Computed values

InSc2N3 (Pmmm) by RS-DDH -> computed electronic band gap 1.57 eV
Ga3SeS2 (P-1) by r²SCAN+rVV10 -> computed electronic band gap 1.80 eV
Au2RhSc (P4/mmm), [110] axis strained uniaxially by -1.5% by DFT-PBEsol -> computed electronic band gap 0.00 eV
In5Sb3S3 (Pmm2) by DFT-HSE06 -> computed electronic band gap 0.35 eV
In2LiPd (Fm-3m) by HISS+SOC -> computed electronic band gap 0.00 eV
AlRuCl6 (R-3m), [0001] axis strained uniaxially by -2% by rVV10 (remark: not the ground state; doubtful: the run may have ended in a false, metastable or unconverged electronic or spin state) -> computed electronic band gap 0.00 eV
Sr2SiF8 (C2/m), [001] axis strained uniaxially by +1% by DFT (LDA) -> computed electronic band gap 6.64 eV
InZr2C (R3m) by DFT-HSE06 -> computed electronic band gap 0.00 eV